{"formula": "SiSn", "sg": "P6₃mc, #186", "case": "+1% biaxial (0001) strain at constant perpendicular cell length", "xc": "optB88-vdW", "lowest optical-branch frequency at the BZ center (negative for an imaginary mode) [1/cm]": 43.74}
{"formula": "MgLu2O4", "sg": "I4/mmm", "case": "at 6 GPa", "xc": "DFT (LDA)", "lowest optical-branch frequency at the BZ center (negative for an imaginary mode) [1/cm]": -138.3}
{"formula": "PdPtNi", "sg": "P3m1, #156", "xc": "MACE-MPA-0 (machine-learned potential)", "lowest optical-branch frequency at the BZ center (negative for an imaginary mode) [1/cm]": 73.78}
{"formula": "InGaO₃", "sg": "R-3, #148", "case": "under biaxial strain of -1% in the (0001) plane", "xc": "DFT-PBE", "lowest optical-branch frequency at the BZ center (negative for an imaginary mode) [1/cm]": 125.7}